formula & space group & system & functional & remark & result \\
\hline
3C-SiC & F-43m & Co incorporated on the Si sublattice (Co$_{\mathrm{Si}}$), ground-state structure at each charge state q & HSE06 & not checked against measurements & (+1/0) charge transition level above the VBM at -1.5% hydrostatic volume change 1.023 eV; (+1/0) charge transition level above the VBM at +1.5% hydrostatic volume change 0.940 eV; thermodynamic transition level +1/0 above the valence band edge for -2% biaxial strain on (001), in the most stable defect orientation 0.775 eV; thermodynamic transition level +1/0 above the valence band edge for +2% biaxial strain on (001), in the most stable defect orientation 0.666 eV; ε(+1/0) − E$_{VBM}$ for the lowest-energy orientation under [110] uniaxial stress at -1% strain 0.883 eV \\
GaN & - & vacant Ga site (Va$_{\mathrm{Ga}}$), ground-state structure at each charge state q & HSE06 & the spin is unsure; not checked against measurements & (+1/0) charge transition level above the VBM at -1.5% hydrostatic volume change 0.620 eV; (+1/0) charge transition level above the VBM at +1.5% hydrostatic volume change 0.759 eV; defect level E(+1/0) − E$_{v}$, (001) biaxial strain of -2% 0.490 eV; defect level E(+1/0) − E$_{v}$, (001) biaxial strain of +2% 0.729 eV; ε(+1/0) − E$_{VBM}$ for the lowest-energy orientation under [100] uniaxial stress at -1% strain 0.624 eV; ε(+1/0) − E$_{VBM}$ for the lowest-energy orientation under [100] uniaxial stress at +1% strain 0.685 eV \\
o-HfO$_{2}$ & Pca2$_{1}$ & complex formed by an O self-interstitial and an O self-interstitial (O$_{\mathrm{i}}$–O$_{\mathrm{i}}$), ground-state structure at each charge state q & HSE06 & not checked against measurements & (+2/0) charge transition level above the VBM at -1.5% hydrostatic volume change 1.008 eV; (+2/0) charge transition level above the VBM at +1.5% hydrostatic volume change 1.107 eV; defect level E(+2/0) − E$_{v}$, (001) biaxial strain of -2% 0.879 eV; defect level E(+2/0) − E$_{v}$, (001) biaxial strain of +2% 1.225 eV; ε(+2/0) − E$_{VBM}$ under [100] uniaxial stress at -1% strain 1.024 eV; ε(+2/0) − E$_{VBM}$ under [100] uniaxial stress at +1% strain 1.088 eV \\
AlN & - & complex formed by C incorporated on the N sublattice and B incorporated on the Al sublattice (C$_{\mathrm{N}}$–B$_{\mathrm{Al}}$), ground-state structure at each charge state q & HSE06 & not checked against measurements & (0/-1) charge transition level above the VBM at -1.5% hydrostatic volume change 1.986 eV; (0/-1) charge transition level above the VBM at +1.5% hydrostatic volume change 1.961 eV; defect level E(0/-1) − E$_{v}$, (001) biaxial strain of +2% 1.814 eV; ε(0/-1) − E$_{VBM}$ for the lowest-energy orientation under [100] uniaxial stress at -1% strain 2.007 eV; ε(0/-1) − E$_{VBM}$ for the lowest-energy orientation under [100] uniaxial stress at +1% strain 1.947 eV \\
alpha-Al2O3 & R-3c & Sn on Al's site, in its lowest form at each charge & HSE06 & not checked against measurements & (+1/-1) charge transition level above the VBM at -1.5% hydrostatic volume change 5.947 eV; (+1/-1) charge transition level above the VBM at +1.5% hydrostatic volume change 5.757 eV; defect level E(+1/-1) − E$_{v}$, (001) biaxial strain of -2% 6.118 eV; defect level E(+1/-1) − E$_{v}$, (001) biaxial strain of +2% 5.385 eV; ε(+1/-1) − E$_{VBM}$ under [100] uniaxial stress at -1% strain 5.895 eV; ε(+1/-1) − E$_{VBM}$ under [100] uniaxial stress at +1% strain 5.767 eV \\
Si & - & interstitial Mn (Mn$_{\mathrm{i}}$), ground-state structure at each charge state q & HSE06 & - & (+2/+1) charge transition level above the VBM at -1.5% hydrostatic volume change 0.354 eV; (+2/+1) charge transition level above the VBM at +1.5% hydrostatic volume change 0.420 eV; thermodynamic transition level +2/+1 above the valence band edge for -2% biaxial strain on (001), in the most stable defect orientation 0.212 eV; thermodynamic transition level +2/+1 above the valence band edge for +2% biaxial strain on (001), in the most stable defect orientation 0.240 eV; ε(+2/+1) − E$_{VBM}$ for the lowest-energy orientation under [110] uniaxial stress at -1% strain 0.294 eV; ε(+2/+1) − E$_{VBM}$ for the lowest-energy orientation under [110] uniaxial stress at +1% strain 0.356 eV \\
hexagonal La2O3 & P-3m1 & Si on La's site next to interstitial H, in its lowest form at each charge & HSE06 & not checked against measurements & (+2/0) charge transition level above the VBM at -1.5% hydrostatic volume change 3.537 eV; (+2/0) charge transition level above the VBM at +1.5% hydrostatic volume change 3.566 eV; defect level E(+2/0) − E$_{v}$, (001) biaxial strain of -2% 3.557 eV; defect level E(+2/0) − E$_{v}$, (001) biaxial strain of +2% 3.460 eV; ε(+2/0) − E$_{VBM}$ for the lowest-energy orientation under [100] uniaxial stress at -1% strain 3.528 eV; ε(+2/0) − E$_{VBM}$ for the lowest-energy orientation under [100] uniaxial stress at +1% strain 3.546 eV \\
C & Fd-3m & B on C's site next to Mg on C's site, in its lowest form at each charge & HSE06 & - & (0/-1) charge transition level above the VBM at -1.5% hydrostatic volume change 2.152 eV; (0/-1) charge transition level above the VBM at +1.5% hydrostatic volume change 2.114 eV; thermodynamic transition level 0/-1 above the valence band edge for -2% biaxial strain on (001), in the most stable defect orientation 2.143 eV; thermodynamic transition level 0/-1 above the valence band edge for +2% biaxial strain on (001), in the most stable defect orientation 1.921 eV; ε(0/-1) − E$_{VBM}$ for the lowest-energy orientation under [110] uniaxial stress at -1% strain 2.067 eV; ε(0/-1) − E$_{VBM}$ for the lowest-energy orientation under [110] uniaxial stress at +1% strain 2.082 eV \\